Computed values

[r²SCAN+D3(BJ)] Cs2ReFBr5 (I4mm), (100) surface, 3.7 Å film (remark: not the ground state): maximum local spin moment = 1.611 μB
[HSE06] tetragonal Ga₈PdMg₂ (P4/mmm), neutral Ga self-interstitial (Gaᵢ), 33-atom cell: near-Fermi-level density of states (DOS, window half-width ≈ 0.4 eV) = 0.307 states/eV per atom
[HSE06] orthorhombic Cu₂O(110) surface (Cmcm), 13.1 Å film: theoretical bandgap = 1.90 eV; vs measured: bulk Cu2O (phase not stated): band gap = 2.1 eV (298 K, from conductivity slope or optical absorption edge, not stated which)
[r2SCAN] hexagonal LiF₂H (P6₃/mmc), neutral Li monovacancy (V_Li), 32-atom cell, from the pure elements: ΔE_f = 8.01 eV
[PET-OMat-S (machine-learned potential)] tetragonal CdLiCsTe₂ (I-4m2): elastic stiffness c44 = 7.74 GPa, ν (Hill average) = 0.265, longitudinal wave velocity of the polycrystalline aggregate = 2.458 km s⁻¹, shear sound speed (polycrystalline) = 1.391 km s⁻¹, Debye temperature from elastic constants = 140.4 K
[HLE17] alpha-WO₃ (P4/nmm), Fe atom occupying a W lattice site (Fe_W), 25% Fe: R(589 nm) = 24.86 %, n(589 nm) = 2.690, optical constant k at λ = 589 nm = 0.838, n(193 nm) = 0.637, optical constant k at λ = 193 nm = 1.103
[LDA+U] CoS2O6F2 (P-3), sheet, 1 layer: net magnetization = 0.27 μB per atom
[PBEsol] rhombohedral Al₂Ga₃In₂P₇ (R3m), Ge atom occupying an Al lattice site (Ge_Al) (site 1 of 2), 16.7% Ge: theoretical HOMO-LUMO energy gap ΔE_HL = 0.000 eV
[r2SCAN] monoclinic Tl₂ScLaSe₄ (P2/m), Cd atom occupying a Sc lattice site (Cd_Sc), 1 in 4: a-axis length = 7.263 angstrom, cell length b = 4.238 angstrom, unit cell dimension c = 7.982 angstrom, mean dopant–neighbour distance over the 6 closest atoms = 2.938 angstrom, per-atom volume change ΔV/V_0 = -0.168 %
[r2SCAN] hexagonal ordered Hf₂Se₀.₅S₀.₅ (P-6m2), Mo atom occupying a Hf lattice site (Mo_Hf) (3-fold site), 1 in 16: ΔE_sub = 2.32 eV
[HISS] MgGaNO (Pca21), (100) surface, 11.2 Å film: electron affinity = 2.54 eV
[PET-OMat-S+D3(BJ) (machine-learned potential)] monoclinic AlGaS₂Se(010) surface (Cm), 9.3 Å film (remark: doubtful: the cells may differ in a second way, such as a distortion that only some of them made, so their differences needn't come from the stated change): surface energy γ = 0.62 J m⁻²
[PBEsol] Pb5SnTe6 (C2/m), (010) surface, 13.6 Å film: theoretical minimum direct energy gap = 0.640 eV
[r2SCAN] rhombohedral Ni₇Ti₆ (R-3m), neutral Ni monovacancy (V_Ni) (6-fold site), 52-atom cell: near-Fermi-level density of states (DOS, window half-width ≈ 0.4 eV) = 1.075 states/eV per atom
[HSE06] rhombohedral ordered Mg₀.₅Hg₀.₅O (R-3m): theoretical bandgap = 3.29 eV
[HSE06] Pb2AuI7 (P-1): theoretical bandgap = 1.76 eV
[HISS] rhombohedral SnZn₃Ca₄(10-10) surface (R-3m), 7.5 Å film: theoretical bandgap = 0.00 eV
[LDA] orthorhombic Ag₂GeS₃ (Cmc2₁), Se atom occupying a S lattice site (Se_S) (next to 1 Ge), 1 in 24 (remark: doubtful: it includes the strain energy of another functional's geometry): ΔE_sub = 0.40 eV
[HSE06] tetragonal VAgF₆ (P4₂/mcm), neutral F monovacancy (v_F) (site 2 of 2), 32-atom cell: theoretical HOMO-LUMO energy gap ΔE_HL = 1.570 eV, total magnetic moment per cell = 1 μB, maximum local spin moment = 0.810 μB
[PBEsol] monoclinic RbGeF₂Cl (P2₁/m), neutral Ar interstitial defect (Arᵢ), 40-atom cell: theoretical maximum bandgap in the neighbourhood of the Fermi energy = 3.298 eV, theoretical HOMO-LUMO energy gap ΔE_HL = 3.298 eV
[r2SCAN] cubic Ir₃Cr (Pm-3m), Nb atom occupying a Cr lattice site (Nb_Cr), 1 in 8: near-Fermi-level density of states (DOS, window half-width ≈ 0.4 eV) = 0.702 states/eV per atom, spin polarization near E_F = 34.79 %, maximum local spin moment = 2.483 μB
[HSE06] triclinic Sc₆Y₆ON₁₁ (P1), far pair: theoretical maximum bandgap in the neighbourhood of the Fermi energy = 1.065 eV, theoretical HOMO-LUMO energy gap ΔE_HL = 0.000 eV
[r2SCAN] hexagonal Au₂YMg(10-10) surface (P6₃/mmc), 4.0 Å film (remark: doubtful): electron work function = 3.48 eV
[PET-MAD-S 1.6 (machine-learned potential)] orthorhombic SnZnAgZr (Pmmm), Ge atom occupying a Sn lattice site (Ge_Sn), 1 in 8: ΔE_sub = -0.15 eV